Simulation summary

We ran DFT-r2SCAN on Yb2V2O7 pyrochlore and found that its density is 7.60 g cm⁻³, its energy above the convex hull of competing phases is 36 meV/atom and its cohesive energy E_c is 6.09 eV/atom.

We ran DFT-r2SCAN on lanthanum gallium garnet [Ia-3d, no. 230] and found that its separation between the STH level and the top of the valence band is 1.47 eV and its E_ST(h⁺) is 0.423 eV.